{"formula": "non-crystalline In–Ga–Zn oxide with [In]:[Ga]:[Zn] = 2:3:1", "case": "Ga atom (bonded to 4 O at 1.83 to 1.91 Å) (the lower in coupling of 2 such), non-defective cell, melt-quench realization 5", "xc": "LAK on r2SCAN geometries", "remark": "such values missed their lab check; a learned potential made the glass", "quadrupole interaction constant C_Q of the ⁷¹Ga nucleus [MHz]": -16.7}
{"formula": "a-GaZnO (Ga:Zn = 5:1)", "case": "Ga atom (bonded to 4 O; 3.91 Å from the defect) at an O vacancy holding one H (charge -1; as H on metal; the missing O was bonded to 3 Ga and 1 Zn; nearest metals Ga at 1.6 Å, Ga at 1.7 Å, Ga at 2.3 Å, Zn at 2.6 Å and Ga at 3.4 Å)", "xc": "LAK on r2SCAN geometries", "remark": "such values missed their lab check; a learned potential made the glass; metals trap two of the electrons", "quadrupole interaction constant C_Q of the ⁷¹Ga nucleus [MHz]": -19.5}
{"formula": "a-GaZnO (Ga:Zn = 2:1)", "case": "Ga atom (bonded to 5 O; 3.48 Å from the defect) at interstitial H (charge -1; as H on metal; nearest metals Zn at 1.6 Å, Zn at 1.7 Å, Zn at 2.8 Å, Ga at 3.0 Å and Zn at 3.1 Å)", "xc": "r²SCAN", "remark": "such values missed their lab check; a learned potential made the glass; usually not the lowest form at this charge", "quadrupole interaction constant C_Q of the ⁷¹Ga nucleus [MHz]": -26.0, "EFG tensor asymmetry": 0.38}
{"formula": "a-InGaO (In:Ga = 1:1)", "case": "Ga atom (bonded to 5 O; 3.14 Å from the defect) at an O vacancy (charge +2; the missing O was bonded to 3 In and 1 Ga; nearest metals In at 2.4 Å, In at 2.4 Å, Ga at 2.5 Å, In at 2.6 Å and Ga at 3.1 Å)", "xc": "HSE06 on r2SCAN geometries", "remark": "such values missed their lab check; a learned potential made the glass; includes a lasting rearrangement of the glass", "quadrupole interaction constant C_Q of the ⁷¹Ga nucleus [MHz]": -15.0}